Simulation summary

r²SCAN+rVV10 gives wurtzite AlN with Sc on 16.7% of the cation sites, with the dopants filling adjacent basal planes in turn (stress-free, Al40Sc8N48 cell) (remark: the same calculation in HSE06 missed its lab check) a calculated E$_{gap}$ (counting any defect levels) of 3.96 eV.
r2SCAN predicts that Y-Ta co-doped m-ZrO$_{2}$ (P21/c), 6.25 cat% Y and 6.25 cat% Ta (clamped to the polar phase's (001) plane at -2% biaxial strain, in its own lowest orientation, one quasi-random Zr28Y2Ta2O64 cell) (remark: not checked against measurements) has a calculated E$_{gap}$ (counting any defect levels) of 4.08 eV.
r²SCAN+rVV10 gives Y-substituted Ga$_{0.75}$Sc$_{0.25}$N in the layered hexagonal phase, kept flat, with Y at 8.33% cation-site occupancy (stress-free, one quasi-random Ga32Sc12Y4N48 cell) (remark: the same calculation in HSE06 missed its lab check) a calculated E$_{gap}$ (counting any defect levels) of 1.83 eV.
HSE06 on r²SCAN+rVV10 geometries gives wurtzite AlN containing 37.5 at.% scandium relative to total cations (stress-free, one quasi-random Al30Sc18N48 cell, lowest unconstrained path found for polarization reversal in 48 formula units) a calculated E$_{gap}$ (at the transition state) of 2.77 eV.
PBEsol gives Sr-Ti co-doped h-BN-like GaN (12.5% Sr, 12.5% Ti of cation sites), constrained to be planar (stress-free, one quasi-random Ga36Sr6Ti6N48 cell) (remark: the same calculation in HSE06 missed its lab check) a calculated E$_{gap}$ (counting any defect levels) of 1.01 eV.
r2SCAN predicts that Sc-substituted AlN in the layered hexagonal phase, kept flat, with Sc at 45.8% cation-site occupancy (stress-free, one quasi-random Al26Sc22N48 cell) (remark: the same calculation in HSE06 missed its lab check) has a calculated E$_{gap}$ (counting any defect levels) of 1.58 eV.
PBEsol gives wurtzite-structure AlN containing 16.7 at.% beryllium and 16.7 at.% hafnium relative to total cations (stress-free, one quasi-random Al32Be8Hf8N48 cell) (remark: the same calculation in HSE06 missed its lab check) a calculated E$_{gap}$ (counting any defect levels) of 2.46 eV.
r²SCAN+rVV10 gives rutile-type TiO$_{2}$ with 2 substitutional Y on the Ti sublattice and 1 vacancy on the O sublattice per 24-formula-unit cell (lowest arrangement found, stress-free, space group P1) (remark: not checked against measurements; the rutile cell can't hold a distortion that may lower it) a calculated E$_{gap}$ of 2.51 eV.
HSE06 on r²SCAN+rVV10 geometries gives centrosymmetric orthorhombic (Pbcn) Hf$_{0.5}$Zr$_{0.5}$O$_{2}$ with Bi dopants on 12.5% of the metal sites and dopant-compensating vacancies on 3.12% of the O sites (stress-free, one quasi-random Hf14Zr14Bi4O62 cell) (remark: not checked against measurements) a calculated E$_{gap}$ (counting any defect levels) of 3.93 eV.
r²SCAN+rVV10 gives polar o-Hf$_{0.5}$Zr$_{0.5}$O$_{2}$ with 6.25% of the cations replaced by Lu and 1.56% of the O sites left vacant as compensation (stress-free, one quasi-random Hf15Zr15Lu2O63 cell) (remark: not checked against measurements) a calculated E$_{gap}$ (counting any defect levels) of 3.79 eV.
DD-PBE0 on r²SCAN+rVV10 geometries predicts that perovskite SrTiO3 with 1 Hf for Ti in 4 formula units ((001) film at 0% biaxial strain, space group P1) (remark: not checked against measurements; for one orientation of the dopants) has a calculated E$_{gap}$ of 3.90 eV.
PBEsol gives Lu-doped zinc-blende Al$_{0.75}$Sc$_{0.25}$N (4.17% of cations replaced) (stress-free, one quasi-random Al34Sc12Lu2N48 cell) (remark: the same calculation in HSE06 missed its lab check) a calculated E$_{gap}$ (counting any defect levels) of 2.77 eV.
DD-PBE0 on r²SCAN+rVV10 geometries gives perovskite-type CaTiO$_{3}$ in which niobium replaces 1 of the titanium atoms and nitrogen replaces 1 of the oxygen atoms in 8 formula units (lowest arrangement found, stress-free, space group P1) (remark: not checked against measurements) a calculated E$_{gap}$ of 3.43 eV.
HSE06 on r²SCAN+rVV10 geometries predicts that La-Mo co-doped m-HfO$_{2}$ (P21/c), 12.5 cat% La and 6.25 cat% Mo (stress-free, one quasi-random Hf26La4Mo2O64 cell) (remark: not checked against measurements; the monoclinic phase is strongly distorted) has a calculated E$_{gap}$ (counting any defect levels) of 3.25 eV.
r2SCAN predicts that polar orthorhombic (Pca21) Hf$_{0.5}$Zr$_{0.5}$O$_{2}$ with C on 6.25% of the cation sites (stress-free, one quasi-random Hf15Zr15C2O64 cell) (remark: not checked against measurements) has a calculated E$_{gap}$ (counting any defect levels) of 4.24 eV.
DD-PBE0 on r²SCAN+rVV10 geometries gives a rutile TiO$_{2}$/ZrO$_{2}$ (001) superlattice (2 and 2 cation planes in turn, stress-free, space group I-4) (remark: not checked against measurements) a calculated E$_{gap}$ of 3.89 eV.
HSE06 on r²SCAN+rVV10 geometries predicts that w-AlN ((0001) film at 0% biaxial strain, uniform polarization reversal through the layered hexagonal structure) has a calculated E$_{gap}$ (at the transition state) of 5.02 eV.
HSE06 on r²SCAN+rVV10 geometries gives polar o-phase HfO$_{2}$ (Pca2_1) doped with Sc on 6.25% of cation sites, with 1.56% of the O sites vacant for charge compensation and a further 1.56% vacant uncompensated (stress-free, one quasi-random Hf30Sc2O62 cell, uniform polarization reversal with the polar and spacer layers swapping roles) (remark: another path to the same state is lower) a calculated E$_{gap}$ (at the transition state) of 2.27 eV.
HSE06 on r²SCAN+rVV10 geometries predicts that the 180° domain wall on (110) in polar orthorhombic (Pca21) ZrO2 (with the tetragonal pattern kept and the polar layers shifted by half a cell) (remark: not checked against measurements) has a calculated E$_{gap}$ (of a single domain, on the supercell's k-mesh) of 5.57 eV, a calculated E$_{gap}$ (with the walls, on the supercell's k-mesh) of 5.56 eV, a valence band maximum relative to that of a single domain of 0.03 eV and a ΔE$_{c}$ relative to a single domain of 0.03 eV.
HSE06 on r²SCAN+rVV10 geometries predicts that Pca2₁ Hf$_{0.5}$Zr$_{0.5}$O$_{2}$ ((001) film at +2% biaxial strain, one quasi-random Hf16Zr16O64 cell, lowest unconstrained path found for polarization reversal in 32 formula units) has a calculated E$_{gap}$ (at the transition state) of 5.82 eV.
DD-PBE0 on r²SCAN+rVV10 geometries predicts that B/F co-substituted anatase TiO$_{2}$ with 1 B on the Ti sublattice and 1 F on the O sublattice per 8 f.u. (lowest arrangement found, stress-free, space group P1) (remark: not checked against measurements) has a calculated E$_{gap}$ of 3.81 eV.
HSE06 on r²SCAN+rVV10 geometries predicts that wurtzite AlN in which Hf replaces 4.17% of the cations and C replaces 4.17% of the anions (stress-free, one quasi-random Al46Hf2C2N46 cell) (remark: this method missed its lab check) has a calculated E$_{gap}$ (counting any defect levels) of 4.78 eV.
r²SCAN+rVV10 gives the 180° polarization domain wall on (31$\bar{4}$0) in wurtzite-structure ZnO (an IDB* with a kink every 3½ cells, whose step moves those kinks, at -3% biaxial strain across the polar axis) (remark: not checked against measurements; small changes of the gap are unreliable) a calculated E$_{gap}$ (of a single domain, on the supercell's k-mesh) of 1.17 eV, a calculated E$_{gap}$ (with the walls, on the supercell's k-mesh) of 1.16 eV, a valence band maximum relative to that of a single domain of 0.05 eV and a ΔE$_{c}$ relative to a single domain of 0.05 eV.
HSE06 on r²SCAN+rVV10 geometries gives the 180° polarization domain wall on (11$\bar{2}$0) in wurtzite-structure BeO (the armchair inversion boundary, at -4% biaxial strain across the polar axis) (remark: not checked against measurements; small changes of the gap are unreliable) a calculated E$_{gap}$ (of a single domain, on the supercell's k-mesh) of 10.14 eV, a calculated E$_{gap}$ (with the walls, on the supercell's k-mesh) of 10.22 eV, a valence band maximum relative to that of a single domain of -0.05 eV and a ΔE$_{c}$ relative to a single domain of 0.02 eV.
r2SCAN predicts that antipolar orthorhombic Pbca Hf$_{0.5}$Zr$_{0.5}$O$_{2}$ with cation fractions of 3.12% indium and 3.12% tantalum (stress-free, one quasi-random Hf15Zr15InTaO64 cell) (remark: not checked against measurements) has a calculated E$_{gap}$ (counting any defect levels) of 4.21 eV.
PBEsol predicts that ML NbOBr$_{2}$ (structure type: NbOI$_{2}$) (at +4% strain along the metal-oxygen chain axis with the other axis held, relaxed from a polar start) (remark: not checked against measurements) has a calculated E$_{gap}$ of 1.13 eV.
HSE06 on r²SCAN+rVV10 geometries gives HfO$_{2}$:(Nb,N) in the polar Pca2₁ phase, 12.5% cation-site Nb and 6.25% anion-site N (stress-free, one quasi-random Hf28Nb4O60N4 cell, uniform polarization reversal with the polar and spacer layers swapping roles) a calculated E$_{gap}$ (at the transition state) of 4.01 eV.
HSE06 predicts that wurtzite Al$_{0.67}$Sc$_{0.33}$N containing 2.08 at.% gadolinium relative to total cations (stress-free, one quasi-random Al31Sc16GdN48 cell) (remark: this method missed its lab check; 4f levels left out) has a calculated E$_{gap}$ (counting any defect levels) of 4.57 eV.
r²SCAN+rVV10 gives t-HfO$_{2}$:Mg (P42/nmc) with 6.25% Mg on the cation sublattice and 3.12% charge-compensating V_O on the O sublattice (clamped to the polar phase's (111) plane at 0% biaxial strain, in its own lowest orientation, one quasi-random Hf30Mg2O62 cell) (remark: not checked against measurements; the tetragonal cell is distorted, and is tetragonal only on average) a calculated E$_{gap}$ (counting any defect levels) of 4.85 eV.
HSE06 gives Al- and W-codoped o-Hf$_{0.5}$Zr$_{0.5}$O$_{2}$ (Pca2₁), Al at 6.25% and W at 3.12% of the cation sublattice (stress-free, one quasi-random Zr15Hf14Al2WO64 cell) (remark: not checked against measurements) a calculated E$_{gap}$ (counting any defect levels) of 4.24 eV.
PBEsol gives polar orthorhombic (Pca21) HfO2 with Al on 6.25% of the cation sites and compensating vacancies on 1.56% of the O sites (clamped to the polar phase's (001) plane at +3% biaxial strain, in its own lowest orientation, one quasi-random Hf30Al2O63 cell) (remark: not checked against measurements) a calculated E$_{gap}$ (counting any defect levels) of 3.72 eV.
r2SCAN gives B4 Al$_{0.75}$Sc$_{0.25}$N with 8.33% As occupancy of the anion site (stress-free, one quasi-random Al36Sc12N44As4 cell) (remark: the same calculation in HSE06 missed its lab check) a calculated E$_{gap}$ (counting any defect levels) of 1.92 eV.